tetragonal Nb6WPd in I4/mmm by HSE06 => density of states within about 0.2 eV of the Fermi level 0.582 states/eV per atom
orthorhombic V4Ni2P3 in Amm2, (010) slab, 15.7 Å thick film by HISS => density of states within about 0.2 eV of the Fermi level 0.297 states/eV per atom